Relaxed structures from a DFT study of these cases:
- C on Si's site with added H near the interface of pseudomorphic Si0.75Ge0.25 on Si(001)
- C on Si's site near the interface of pseudomorphic Si0.75Ge0.25 on Si(001)

They can include metastable forms and reference structures, such as a clean host or a free molecule. Learned potentials proposed many of the starting structures, and made any amorphous part.

A periodic cell (CGe30Si209, charge -2), relaxed in r2SCAN:
240
Lattice="12.174 0 0 0 12.174 0 0 0 32.9198" pbc="T T T"
Si 7.915 0.597 0.701
Si 11.561 1.854 0.707
Si 3.036 3.032 0.724
Si 6.678 4.285 0.701
Ge 10.34 5.472 0.73
Si 1.827 6.687 0.725
Si 5.467 7.927 0.719
Ge 9.118 9.135 0.727
Ge 0.626 10.309 0.706
Si 4.265 11.567 0.729
Ge 0.011 0.026 2.109
Si 3.654 1.215 2.101
Ge 7.307 2.441 2.099
Si 10.963 3.628 2.128
Si 2.403 4.85 2.077
Si 6.103 6.107 2.067
Si 9.747 7.309 2.137
Si 1.23 8.483 2.131
Si 4.855 9.74 2.104
Si 8.473 10.978 2.11
Si 1.859 0.613 3.494
Si 5.467 1.797 3.482
Si 9.157 3.021 3.503
Si 0.6 4.276 3.479
Ge 4.246 5.499 3.454
Si 7.907 6.708 3.454
Si 11.577 7.894 3.498
Si 3.041 9.145 3.493
Si 6.669 10.354 3.483
Ge 10.308 11.566 3.526
Si 7.295 8.515 4.81
Si 6.086 0.003 4.868
Si 9.71 1.234 4.93
Ge 1.197 2.437 4.899
Ge 4.865 3.627 4.895
Ge 8.525 4.875 4.873
Si 0 6.076 4.878
Si 3.612 7.321 4.861
Si 10.981 9.706 4.86
Si 2.472 10.984 4.861
Si 1.823 6.683 6.244
Ge 5.481 7.883 6.229
Ge 9.134 9.079 6.225
Si 4.268 11.631 6.249
Si 7.878 0.625 6.27
Si 11.518 1.833 6.309
Si 3.028 3.051 6.306
Si 6.701 4.253 6.288
Si 10.375 5.465 6.274
Ge 0.634 10.361 6.262
Si 2.424 4.877 7.641
Si 9.72 7.248 7.639
Si 1.236 8.487 7.627
Ge 4.885 9.783 7.63
Si 12.172 0.028 7.667
Si 3.668 1.253 7.67
Si 7.298 2.442 7.652
Si 10.927 3.66 7.683
Si 6.078 6.052 7.654
Ge 8.522 10.947 7.667
Si 1.838 0.623 9.012
Si 5.493 1.895 9.05
Si 0.608 4.263 9.013
Si 4.255 5.439 9.012
Si 7.905 6.654 9
Ge 11.557 7.918 9.015
Si 10.369 11.583 9.046
Si 9.082 3.061 9.059
Ge 3.046 9.114 9.061
Si 6.691 10.314 9.071
Ge 6.116 0.026 10.397
Si 9.722 1.227 10.385
Si 1.254 2.449 10.37
Si 8.421 4.883 10.44
Si 0.025 6.075 10.388
Si 10.945 9.764 10.42
Si 2.383 10.971 10.393
Si 4.898 3.71 10.471
Ge 3.718 7.227 10.493
Ge 7.274 8.438 10.468
Ge 10.318 5.527 11.734
Si 7.927 0.697 11.799
Ge 11.59 1.806 11.754
Si 3.055 3.033 11.764
Si 1.809 6.654 11.794
Si 9.121 9.184 11.783
Si 0.603 10.332 11.776
Ge 4.242 11.511 11.777
Si 6.608 4.522 11.964
Si 5.576 7.607 12.001
Si 3.635 1.205 13.147
Si 7.308 2.557 13.137
Si 2.552 4.879 13.14
Si 9.59 7.322 13.127
Si 1.2 8.496 13.124
Ge 10.995 3.687 13.176
C 6.093 6.066 13.157
Ge 4.892 9.605 13.191
Si 8.502 11.008 13.152
Si 0.009 12.133 13.16
Si 4.528 5.563 14.321
Si 7.644 6.612 14.319
Si 1.835 0.569 14.508
Ge 5.494 1.831 14.523
Si 9.118 3.084 14.532
Si 0.718 4.28 14.51
Ge 11.482 7.92 14.497
Si 2.994 9.09 14.546
Si 6.714 10.353 14.545
Si 10.345 11.557 14.508
Si 4.914 3.743 15.833
Si 8.453 4.919 15.822
Si 3.715 7.261 15.822
Si 7.27 8.458 15.814
Ge 9.721 1.223 15.897
Ge 1.24 2.421 15.898
Ge 0.019 6.071 15.907
Si 10.929 9.762 15.904
Si 2.426 10.936 15.889
Si 6.084 12.149 15.915
Si 3.103 3.099 17.23
Si 10.29 5.483 17.227
Si 1.898 6.688 17.242
Si 5.476 7.923 17.239
Si 9.099 9.084 17.211
Si 7.882 0.59 17.287
Si 11.562 1.833 17.292
Si 6.704 4.27 17.253
Si 0.598 10.351 17.254
Si 4.247 11.559 17.255
Si 3.671 1.243 18.592
Si 7.298 2.438 18.623
Si 10.923 3.667 18.61
Si 2.446 4.873 18.626
Si 6.087 6.096 18.61
Si 9.736 7.3 18.611
Si 1.244 8.517 18.596
Si 4.865 9.737 18.617
Si 8.502 10.916 18.603
Si 12.172 12.17 18.628
Si 1.836 0.629 19.964
Si 5.478 1.829 19.987
Si 9.121 3.039 19.989
Si 0.596 4.272 19.964
Si 4.269 5.486 19.987
Si 7.911 6.698 19.981
Si 11.58 7.906 19.957
Si 3.044 9.137 19.984
Si 6.688 10.338 19.987
Si 10.337 11.543 19.968
Si 9.731 1.201 21.337
Si 1.207 2.443 21.332
Si 4.867 3.655 21.349
Si 8.515 4.869 21.347
Si -0.001 6.09 21.34
Si 3.652 7.309 21.349
Si 10.962 9.727 21.334
Si 2.439 10.972 21.335
Si 6.087 12.172 21.345
Si 7.302 8.517 21.352
Si 7.911 0.604 22.71
Si 11.559 1.821 22.698
Si 3.034 3.05 22.703
Si 6.693 4.261 22.714
Si 10.346 5.479 22.704
Si 1.824 6.699 22.707
Si 5.476 7.913 22.715
Si 9.135 9.127 22.706
Si 0.611 10.354 22.697
Si 4.26 11.569 22.709
Si 12.17 0 24.068
Si 3.646 1.222 24.068
Si 7.302 2.431 24.074
Si 10.952 3.649 24.067
Si 2.429 4.872 24.072
Si 6.083 6.086 24.078
Si 9.738 7.301 24.073
Si 1.216 8.527 24.068
Si 4.867 9.742 24.074
Si 8.523 10.952 24.073
Si 1.822 0.611 25.434
Si 5.473 1.826 25.435
Si 9.129 3.042 25.437
Si 0.603 4.261 25.435
Si 4.256 5.478 25.438
Si 7.913 6.694 25.439
Si 11.565 7.916 25.435
Si 3.041 9.133 25.436
Si 6.695 10.347 25.437
Si 10.347 11.567 25.438
Si 9.737 1.218 26.804
Si 1.214 2.436 26.801
Si 4.866 3.65 26.8
Si 8.517 4.865 26.802
Si 12.169 6.087 26.8
Si 3.647 7.305 26.799
Si 7.303 8.52 26.802
Si 10.954 9.74 26.801
Si 2.431 10.959 26.8
Si 6.082 12.173 26.8
Si 7.907 0.609 28.164
Si 11.564 1.83 28.169
Si 3.042 3.045 28.166
Si 6.69 4.257 28.167
Si 10.343 5.475 28.165
Si 1.823 6.698 28.164
Si 5.475 7.91 28.162
Si 9.128 9.133 28.167
Si 0.608 10.35 28.165
Si 4.256 11.567 28.167
Si 0.001 0.002 29.53
Si 3.649 1.22 29.534
Si 7.296 2.43 29.534
Si 10.954 3.654 29.539
Si 2.433 4.872 29.529
Si 6.076 6.083 29.529
Si 9.73 7.3 29.527
Si 1.216 8.524 29.53
Si 4.868 9.735 29.524
Si 8.517 10.96 29.532
Si 1.825 0.61 30.9
Si 5.473 1.826 30.906
Si 9.123 3.04 30.898
Si 0.613 4.265 30.899
Si 4.253 5.48 30.904
Si 7.9 6.697 30.889
Si 11.56 7.907 30.885
Si 3.049 9.126 30.895
Si 6.688 10.35 30.893
Si 10.349 11.574 30.891
Si 8.492 4.865 32.247
Si 10.95 9.735 32.229
Si 9.74 1.218 32.269
Si 1.217 2.437 32.265
Si 4.854 3.651 32.272
Si 0.016 6.096 32.257
Si 3.646 7.304 32.276
Si 7.272 8.516 32.25
Si 2.469 10.96 32.251
Si 6.084 12.17 32.268

A periodic cell (CGe30Si209, charge -1, net moment 1 μB), relaxed in r2SCAN:
240
Lattice="12.174 0 0 0 12.174 0 0 0 32.9198" pbc="T T T"
Si 7.914 0.595 0.702
Si 11.56 1.852 0.708
Si 3.035 3.031 0.724
Si 6.677 4.284 0.701
Ge 10.34 5.471 0.73
Si 1.826 6.686 0.725
Si 5.466 7.926 0.718
Ge 9.118 9.134 0.727
Ge 0.625 10.309 0.706
Si 4.264 11.566 0.729
Ge 0.009 0.024 2.109
Si 3.652 1.215 2.102
Ge 7.305 2.439 2.099
Si 10.962 3.627 2.127
Si 2.402 4.849 2.077
Si 6.102 6.107 2.068
Si 9.747 7.308 2.136
Si 1.229 8.482 2.13
Si 4.854 9.739 2.104
Si 8.473 10.976 2.11
Si 1.857 0.612 3.495
Si 5.466 1.795 3.482
Si 9.155 3.02 3.503
Si 0.599 4.274 3.48
Ge 4.245 5.497 3.454
Si 7.907 6.707 3.454
Si 11.577 7.893 3.497
Si 3.04 9.144 3.492
Si 6.668 10.353 3.483
Ge 10.308 11.564 3.526
Si 7.294 8.514 4.81
Si 6.085 0.002 4.868
Si 9.709 1.233 4.93
Ge 1.195 2.437 4.9
Ge 4.864 3.626 4.895
Ge 8.525 4.874 4.873
Si 0 6.076 4.878
Si 3.611 7.32 4.86
Si 10.981 9.705 4.861
Si 2.471 10.983 4.861
Si 1.822 6.682 6.245
Ge 5.479 7.883 6.228
Ge 9.133 9.079 6.225
Si 4.266 11.63 6.248
Si 7.876 0.625 6.271
Si 11.516 1.832 6.31
Si 3.026 3.05 6.306
Si 6.7 4.253 6.286
Si 10.374 5.463 6.273
Ge 0.633 10.359 6.263
Si 2.423 4.876 7.641
Si 9.72 7.248 7.638
Si 1.235 8.486 7.629
Ge 4.883 9.782 7.629
Si 12.17 0.027 7.667
Si 3.667 1.252 7.671
Si 7.296 2.442 7.652
Si 10.925 3.66 7.684
Si 6.077 6.052 7.652
Ge 8.521 10.947 7.666
Si 1.836 0.622 9.012
Si 0.606 4.262 9.014
Si 4.254 5.439 9.011
Si 7.904 6.655 8.998
Ge 11.556 7.918 9.015
Si 10.367 11.582 9.046
Si 5.491 1.895 9.05
Si 9.079 3.06 9.061
Ge 3.046 9.114 9.062
Si 6.689 10.316 9.069
Ge 6.115 0.027 10.397
Si 9.722 1.227 10.386
Si 1.253 2.448 10.37
Si 8.421 4.886 10.44
Si 0.024 6.075 10.389
Si 10.945 9.764 10.421
Si 2.382 10.971 10.393
Si 4.897 3.711 10.47
Ge 3.717 7.227 10.493
Ge 7.274 8.44 10.466
Ge 10.317 5.527 11.734
Si 7.926 0.696 11.798
Ge 11.589 1.806 11.754
Si 3.055 3.033 11.764
Si 1.808 6.655 11.795
Si 9.12 9.185 11.782
Si 0.601 10.333 11.777
Ge 4.241 11.512 11.775
Si 6.606 4.521 11.963
Si 5.577 7.61 12
Si 3.635 1.205 13.148
Si 7.307 2.557 13.137
Si 2.551 4.88 13.14
Si 9.591 7.323 13.126
Si 1.199 8.498 13.125
Ge 10.996 3.688 13.176
C 6.092 6.068 13.156
Ge 4.891 9.607 13.19
Si 8.502 11.009 13.152
Si 0.008 12.134 13.161
Si 4.528 5.563 14.322
Si 7.642 6.614 14.318
Si 1.834 0.57 14.508
Ge 5.494 1.832 14.523
Si 9.118 3.085 14.531
Si 0.717 4.28 14.511
Ge 11.482 7.921 14.497
Si 2.994 9.092 14.546
Si 6.713 10.354 14.544
Si 10.344 11.558 14.508
Si 4.914 3.743 15.834
Si 8.452 4.92 15.82
Si 3.717 7.263 15.82
Si 7.27 8.46 15.814
Ge 9.722 1.225 15.897
Ge 1.241 2.423 15.898
Ge 0.019 6.072 15.907
Si 10.93 9.764 15.904
Si 2.426 10.938 15.889
Si 6.084 12.151 15.914
Si 3.103 3.099 17.231
Si 10.289 5.484 17.225
Si 1.899 6.687 17.24
Si 5.476 7.924 17.239
Si 9.099 9.086 17.211
Si 7.883 0.591 17.286
Si 11.562 1.834 17.291
Si 6.703 4.271 17.253
Si 0.599 10.352 17.253
Si 4.248 11.56 17.255
Si 3.672 1.244 18.593
Si 7.298 2.439 18.623
Si 10.924 3.668 18.61
Si 2.447 4.874 18.627
Si 6.088 6.098 18.611
Si 9.737 7.302 18.61
Si 1.247 8.519 18.594
Si 4.866 9.739 18.618
Si 8.504 10.918 18.603
Si -0.001 12.172 18.628
Si 1.837 0.63 19.964
Si 5.479 1.83 19.988
Si 9.122 3.04 19.988
Si 0.596 4.274 19.963
Si 4.27 5.486 19.988
Si 7.912 6.699 19.981
Si 11.582 7.906 19.956
Si 3.046 9.137 19.984
Si 6.69 10.339 19.987
Si 10.338 11.544 19.968
Si 6.088 -0.001 21.345
Si 9.732 1.203 21.336
Si 1.208 2.445 21.331
Si 8.517 4.87 21.347
Si 0.001 6.091 21.34
Si 3.653 7.31 21.349
Si 10.964 9.728 21.332
Si 2.441 10.973 21.335
Si 4.869 3.656 21.35
Si 7.303 8.518 21.352
Si 7.913 0.604 22.71
Si 11.561 1.822 22.698
Si 3.035 3.05 22.703
Si 6.695 4.261 22.715
Si 10.348 5.479 22.704
Si 1.825 6.699 22.708
Si 5.478 7.914 22.716
Si 9.137 9.127 22.705
Si 0.612 10.355 22.697
Si 4.262 11.569 22.709
Si 12.172 0.001 24.068
Si 3.647 1.222 24.068
Si 7.304 2.431 24.074
Si 10.953 3.649 24.066
Si 2.43 4.872 24.073
Si 6.085 6.086 24.078
Si 9.74 7.302 24.073
Si 1.217 8.528 24.068
Si 4.869 9.742 24.074
Si 8.525 10.953 24.072
Si 1.823 0.611 25.434
Si 5.474 1.826 25.434
Si 9.13 3.042 25.436
Si 0.604 4.261 25.435
Si 4.257 5.477 25.438
Si 7.914 6.694 25.439
Si 11.566 7.916 25.435
Si 3.042 9.133 25.436
Si 6.697 10.347 25.437
Si 10.349 11.567 25.438
Si 9.738 1.218 26.804
Si 1.215 2.436 26.801
Si 4.867 3.65 26.8
Si 8.518 4.865 26.802
Si 12.17 6.087 26.8
Si 3.648 7.305 26.799
Si 7.304 8.52 26.802
Si 10.955 9.74 26.802
Si 2.432 10.959 26.8
Si 6.083 12.173 26.8
Si 7.908 0.608 28.165
Si 11.565 1.829 28.169
Si 3.043 3.044 28.166
Si 6.691 4.257 28.167
Si 10.344 5.475 28.165
Si 1.824 6.697 28.164
Si 5.476 7.909 28.161
Si 9.129 9.132 28.167
Si 0.609 10.349 28.165
Si 4.257 11.566 28.167
Si 0.002 0.001 29.53
Si 3.649 1.219 29.534
Si 7.296 2.43 29.534
Si 10.954 3.653 29.539
Si 2.433 4.872 29.529
Si 6.076 6.082 29.529
Si 9.731 7.3 29.527
Si 1.217 8.523 29.53
Si 4.868 9.734 29.524
Si 8.518 10.959 29.533
Si 1.825 0.609 30.899
Si 5.472 1.825 30.907
Si 9.123 3.039 30.898
Si 0.613 4.264 30.898
Si 4.253 5.479 30.904
Si 7.9 6.696 30.889
Si 11.56 7.906 30.885
Si 3.049 9.125 30.894
Si 6.688 10.349 30.893
Si 10.349 11.572 30.891
Si 8.492 4.864 32.247
Si 10.95 9.734 32.23
Si 9.74 1.216 32.269
Si 1.216 2.436 32.265
Si 4.853 3.651 32.272
Si 0.015 6.095 32.258
Si 3.646 7.303 32.275
Si 7.272 8.515 32.251
Si 2.468 10.959 32.251
Si 6.083 12.169 32.269

A periodic cell (CGe30Si209), relaxed in r2SCAN:
240
Lattice="12.174 0 0 0 12.174 0 0 0 32.9198" pbc="T T T"
Si 7.917 0.596 0.705
Si 11.564 1.852 0.71
Si 3.038 3.031 0.726
Si 6.681 4.284 0.704
Ge 10.344 5.471 0.732
Si 1.83 6.686 0.726
Si 5.47 7.926 0.72
Ge 9.122 9.134 0.729
Ge 0.628 10.309 0.708
Si 4.268 11.566 0.732
Ge 0.014 0.025 2.11
Si 3.656 1.216 2.104
Ge 7.309 2.44 2.102
Si 10.966 3.628 2.129
Si 2.407 4.85 2.079
Si 6.106 6.108 2.071
Si 9.752 7.308 2.137
Si 1.233 8.484 2.13
Si 4.859 9.74 2.106
Si 8.478 10.977 2.111
Si 1.859 0.613 3.498
Si 5.47 1.796 3.485
Si 9.159 3.021 3.505
Si 0.603 4.275 3.482
Ge 4.249 5.498 3.457
Si 7.911 6.708 3.456
Si 11.582 7.895 3.498
Si 3.044 9.144 3.493
Si 6.672 10.354 3.485
Ge 10.312 11.565 3.527
Si 7.298 8.515 4.812
Si 6.089 0.003 4.871
Si 9.712 1.234 4.932
Ge 1.198 2.438 4.903
Ge 4.868 3.627 4.897
Ge 8.529 4.875 4.875
Si 0.004 6.077 4.88
Si 3.615 7.321 4.862
Si 10.985 9.706 4.863
Si 2.474 10.984 4.863
Si 1.826 6.683 6.247
Ge 5.483 7.884 6.229
Ge 9.136 9.08 6.227
Si 4.27 11.63 6.249
Si 7.88 0.626 6.273
Si 11.518 1.833 6.312
Si 3.03 3.05 6.308
Si 6.704 4.253 6.288
Si 10.378 5.464 6.274
Ge 0.636 10.36 6.264
Si 2.426 4.877 7.644
Si 9.724 7.25 7.639
Si 1.239 8.488 7.631
Ge 4.887 9.783 7.631
Si 0 0.027 7.668
Si 3.67 1.252 7.672
Si 7.298 2.442 7.655
Si 10.927 3.662 7.687
Si 6.08 6.053 7.654
Ge 8.524 10.948 7.667
Si 1.839 0.622 9.014
Si 0.609 4.263 9.017
Si 4.258 5.439 9.014
Si 7.907 6.655 9.001
Ge 11.559 7.919 9.018
Si 10.37 11.582 9.047
Si 5.493 1.893 9.052
Si 9.081 3.061 9.065
Ge 3.05 9.114 9.065
Si 6.693 10.316 9.07
Ge 6.117 0.025 10.398
Si 9.724 1.226 10.388
Si 1.255 2.448 10.372
Si 8.423 4.887 10.444
Si 0.026 6.076 10.391
Si 10.948 9.765 10.423
Si 2.385 10.971 10.395
Si 4.898 3.709 10.471
Ge 3.72 7.227 10.494
Ge 7.278 8.44 10.467
Ge 10.319 5.526 11.737
Si 7.927 0.695 11.799
Ge 11.591 1.805 11.756
Si 3.056 3.032 11.765
Si 1.811 6.655 11.797
Si 9.123 9.183 11.784
Si 0.604 10.333 11.778
Ge 4.244 11.512 11.777
Si 6.605 4.52 11.966
Si 5.579 7.609 12
Si 3.637 1.205 13.148
Si 7.308 2.556 13.139
Si 2.551 4.879 13.142
Si 9.595 7.322 13.13
Si 1.2 8.498 13.127
Ge 10.996 3.686 13.178
C 6.093 6.067 13.158
Ge 4.893 9.607 13.191
Si 8.503 11.008 13.153
Si 0.009 12.134 13.163
Si 4.53 5.559 14.322
Si 7.643 6.612 14.321
Si 1.835 0.57 14.51
Ge 5.494 1.829 14.524
Si 9.119 3.082 14.533
Si 0.716 4.279 14.514
Ge 11.485 7.92 14.5
Si 2.996 9.091 14.547
Si 6.714 10.352 14.546
Si 10.345 11.556 14.51
Si 4.915 3.74 15.836
Si 8.451 4.917 15.822
Si 3.72 7.262 15.82
Si 7.273 8.459 15.817
Ge 9.723 1.222 15.899
Ge 1.241 2.421 15.9
Ge 0.019 6.07 15.909
Si 10.931 9.762 15.906
Si 2.428 10.936 15.89
Si 6.085 12.149 15.916
Si 3.103 3.096 17.233
Si 10.289 5.481 17.226
Si 1.901 6.683 17.239
Si 5.478 7.922 17.241
Si 9.101 9.084 17.214
Si 7.883 0.589 17.288
Si 11.563 1.831 17.293
Si 6.704 4.268 17.255
Si 0.6 10.35 17.254
Si 4.249 11.558 17.257
Si 3.673 1.242 18.595
Si 7.299 2.437 18.626
Si 10.923 3.666 18.611
Si 2.448 4.872 18.629
Si 6.088 6.096 18.613
Si 9.737 7.299 18.613
Si 1.248 8.516 18.594
Si 4.867 9.737 18.62
Si 8.504 10.916 18.605
Si 0 12.17 18.63
Si 1.837 0.627 19.966
Si 5.479 1.827 19.99
Si 9.122 3.037 19.991
Si 0.595 4.271 19.965
Si 4.27 5.483 19.99
Si 7.913 6.696 19.983
Si 11.583 7.903 19.957
Si 3.047 9.134 19.985
Si 6.691 10.338 19.989
Si 10.338 11.542 19.97
Si 9.733 1.2 21.339
Si 1.208 2.442 21.332
Si 8.518 4.868 21.349
Si 0.002 6.088 21.341
Si 10.966 9.726 21.333
Si 2.442 10.97 21.337
Si 6.089 12.171 21.348
Si 4.87 3.654 21.352
Si 3.654 7.308 21.351
Si 7.304 8.516 21.353
Si 7.914 0.602 22.712
Si 11.562 1.819 22.7
Si 3.035 3.048 22.704
Si 6.696 4.258 22.717
Si 10.349 5.477 22.706
Si 1.826 6.697 22.71
Si 5.479 7.911 22.717
Si 9.139 9.124 22.706
Si 0.613 10.352 22.699
Si 4.263 11.566 22.711
Si 3.648 1.22 24.07
Si 7.306 2.43 24.076
Si 10.955 3.647 24.068
Si 2.432 4.87 24.075
Si 6.086 6.084 24.08
Si 9.741 7.3 24.075
Si 1.219 8.526 24.07
Si 4.871 9.74 24.076
Si 8.527 10.951 24.074
Si 0 12.173 24.07
Si 1.825 0.609 25.436
Si 5.476 1.824 25.436
Si 9.132 3.04 25.438
Si 0.606 4.259 25.437
Si 4.259 5.476 25.44
Si 7.916 6.692 25.441
Si 11.567 7.914 25.437
Si 3.043 9.131 25.437
Si 6.699 10.345 25.438
Si 10.35 11.565 25.439
Si 9.741 1.217 26.807
Si 1.218 2.435 26.804
Si 4.869 3.649 26.802
Si 8.521 4.864 26.805
Si -0.001 6.086 26.803
Si 3.651 7.304 26.8
Si 7.307 8.519 26.803
Si 10.958 9.739 26.804
Si 2.435 10.958 26.801
Si 6.086 12.172 26.801
Si 7.91 0.608 28.167
Si 11.568 1.828 28.172
Si 3.045 3.043 28.168
Si 6.693 4.256 28.169
Si 10.346 5.474 28.168
Si 1.827 6.696 28.166
Si 5.479 7.908 28.163
Si 9.131 9.131 28.169
Si 0.611 10.348 28.167
Si 4.26 11.565 28.168
Si 0.005 0 29.532
Si 3.653 1.218 29.536
Si 7.3 2.43 29.536
Si 10.958 3.653 29.541
Si 2.437 4.871 29.531
Si 6.08 6.082 29.531
Si 9.734 7.3 29.529
Si 1.22 8.522 29.532
Si 4.872 9.734 29.525
Si 8.521 10.959 29.535
Si 1.828 0.608 30.901
Si 5.476 1.825 30.909
Si 9.126 3.038 30.899
Si 0.617 4.264 30.9
Si 4.257 5.478 30.905
Si 7.903 6.695 30.891
Si 11.563 7.906 30.887
Si 3.053 9.124 30.896
Si 6.691 10.349 30.895
Si 10.352 11.572 30.893
Si 8.496 4.865 32.249
Si 10.954 9.735 32.233
Si 9.744 1.217 32.271
Si 1.22 2.436 32.267
Si 4.857 3.651 32.275
Si 0.019 6.096 32.26
Si 3.65 7.304 32.277
Si 7.276 8.515 32.253
Si 2.472 10.959 32.252
Si 6.087 12.169 32.272
